DFT results

Mg3Pd2PtZn3 (#189) by r²SCAN -> L* value 83, CIELAB a* -2, CIE 1976 b* coordinate 15, chroma C* 15
K2MgSe4Sn (#121) by r²SCAN+rVV10 -> calculated lowest direct energy gap with spin–orbit effects 2.38 eV
Ca3Pd2Sn4 (C2/m) by r²SCAN -> volume 25 Å^3/atom
Ba2IrPt3Sb4 (#115) by r²SCAN -> Fermi-level density of states g(EF) in the presence of SOC 0.56 per eV per atom